formula & space group & theory & result \\
\hline
Gd$_6$Zn$_{23}$ & Fm$\bar{3}$m & DFT-r2SCAN & smallest zinc–zinc separation d$_{min}$ 2.58 angstrom; distance between the nearest gadolinium and zinc atoms 3.06 angstrom \\
Fe$_2$ZrGe & Fm$\bar{3}$m & DFT-r2SCAN & D(E$_F$) 0.69 per eV per atom \\
FrSnAs & P63mc & r2SCAN+rVV10 shifted to the HSE06 gap & static refractive index n(0) 3.32; electronic contribution to the dielectric constant 11.0; real refractive index (589 nm) 4.00; optical anisotropy Δn in the long-wavelength limit 0.085; birefringence value (Δn) at λ = 589 nm 0.949; direct absorption onset at α = 1 μm⁻¹ 0.58 eV \\
Pd$_4$Au & Immm & DFT-r2SCAN & mean Bader atomic volume of palladium 15.1 Å³; mean Bader atomic volume of gold 17.1 Å³ \\